MnNbRuTa (#99) was studied in r²SCAN, where its unscreened Drude plasma energy equals 4.13 eV, its minimum unscreened plasma energy over polarizations equals 3.23 eV, its lowest plasmon energy equals 10.87 eV, its solar absorptance αs (opaque) equals 41 %, its T_vis of a 10 nm film equals 14 % and its spectral width of the hyperbolic regime equals 0.00 eV.
Al4IrLa (#63) was studied in r²SCAN, where its unscreened Drude plasma energy equals 4.29 eV, its minimum unscreened plasma energy over polarizations equals 2.48 eV, its lowest plasmon energy equals 15.15 eV, its −ε′/ε″ (633 nm) equals 0.29, its solar absorptance αs (opaque) equals 39 % and its T_vis of a 10 nm film equals 26 %.
Ge2Ni3 (#62) was studied in r²SCAN, where its unscreened Drude plasma energy equals 3.70 eV, its minimum unscreened plasma energy over polarizations equals 2.70 eV, its lowest plasmon energy equals 18.25 eV, its −ε′/ε″ (633 nm) equals 0.36, its solar absorptance αs (opaque) equals 40 % and its T_vis of a 10 nm film equals 33 %.
Within r²SCAN, Ga2NbPd (#123) is found to have an unscreened Drude plasma energy of 5.20 eV, a minimum unscreened plasma energy over polarizations of 5.14 eV, a lowest plasmon energy of 17.68 eV, a solar absorptance αs (opaque) of 42 %, a T_vis of a 10 nm film of 22 % and a spectral width of the hyperbolic regime of 0.00 eV.
beta-WB (Cmcm) was studied in r²SCAN, where its unscreened Drude plasma energy equals 7.44 eV, its minimum unscreened plasma energy over polarizations equals 6.65 eV, its −ε′/ε″ (633 nm) equals 0.32, its solar absorptance αs (opaque) equals 33 %, its T_vis of a 10 nm film equals 19 % and its spectral width of the hyperbolic regime equals 0.00 eV.
Ca3Pt2Sn4 (C2/m) was studied in r²SCAN, where its unscreened Drude plasma energy equals 3.13 eV, its minimum unscreened plasma energy over polarizations equals 2.80 eV, its lowest plasmon energy equals 12.23 eV, its solar absorptance αs (opaque) equals 47 %, its T_vis of a 10 nm film equals 32 % and its spectral width of the hyperbolic regime equals 0.00 eV.
Within r²SCAN, B2Nb2Ru5Si (#127) is found to have an unscreened Drude plasma energy of 3.45 eV, a minimum unscreened plasma energy over polarizations of 1.80 eV, a solar absorptance αs (opaque) of 47 %, a T_vis of a 10 nm film of 15 %, a spectral width of the hyperbolic regime of 0.01 eV and an average interband ε₂ between 800 and 2500 nm of 15.
Within r²SCAN, Ge2Ni (#12) is found to have an unscreened Drude plasma energy of 5.07 eV, a minimum unscreened plasma energy over polarizations of 3.56 eV, a lowest plasmon energy of 18.20 eV, a −ε′/ε″ (633 nm) of 0.05, a solar absorptance αs (opaque) of 38 % and a T_vis of a 10 nm film of 16 %.
Within r²SCAN, Mo8ScZr3 (#160) is found to have an unscreened Drude plasma energy of 4.81 eV, a minimum unscreened plasma energy over polarizations of 4.51 eV, a lowest plasmon energy of 10.38 eV, a −ε′/ε″ (633 nm) of 0.05, a solar absorptance αs (opaque) of 35 % and a T_vis of a 10 nm film of 11 %.
BrHPaTe (#160) was studied in r2SCAN+rVV10, where its unscreened Drude plasma energy equals 0.64 eV, its minimum unscreened plasma energy over polarizations equals 0.31 eV, its lowest plasmon energy equals 11.15 eV, its solar absorptance αs (opaque) equals 74 %, its T_vis of a 10 nm film equals 55 % and its spectral width of the hyperbolic regime equals 0.00 eV.
Within r²SCAN, CaPd5Sb3 (Cmcm) is found to have an unscreened Drude plasma energy of 2.76 eV, a minimum unscreened plasma energy over polarizations of 2.18 eV, a lowest plasmon energy of 14.06 eV, a −ε′/ε″ (633 nm) of 0.41, a solar absorptance αs (opaque) of 41 % and a T_vis of a 10 nm film of 33 %.
Within r²SCAN, AuZn4Zr5 (#123) is found to have an unscreened Drude plasma energy of 2.53 eV, a minimum unscreened plasma energy over polarizations of 1.64 eV, a lowest plasmon energy of 14.49 eV, a solar absorptance αs (opaque) of 44 %, a T_vis of a 10 nm film of 21 % and a spectral width of the hyperbolic regime of 0.00 eV.